First-principles data

Crystal, Symmetry, System, Method, Remark, Result
ordered ZnSe0.75Te0.25, P3m1, -, r2SCAN, -, conduction-band effective mass 0.13 m_e
LaCu2AlO4, C2/m, at 10 GPa, SevenNet-l3i5+D3(BJ) (machine-learned potential), -, mean atomic volume 12.4 Å³/atom
AgAl, P-3m1, -, rev-vdW-DF2, -, calculated bandgap 0.00 eV
TaWSe3Te, P3m1, -, PBE+D3(BJ), doubtful, "bare c-axis plasma frequency ωp,c 0.296 eV; ρλ product along [001] 733.6 10⁻¹⁶ Ω m²"